r²SCAN predicts that RhNb (space group P2/m) has a nearest-neighbour bond length d(Nb–Rh) of 2.73 Å.